Calculated properties

[rev-vdW-DF2] molecularly adsorbed 1,3-cyclopentadiene on Mo(111): shortest bond from adsorbate C to surface Mo = 2.23 Å, longest C-C bond length within the adsorbate = 1.54 Å
[rev-vdW-DF2] CH3C on Mo/N-terminated β-Mo2N(001): shortest bond from adsorbate C to surface Mo = 2.17 Å, shortest bond from adsorbate H to surface Mo = 2.06 Å, C-C bond length within the adsorbate = 1.51 Å, longest C-H bond length within the adsorbate = 1.17 Å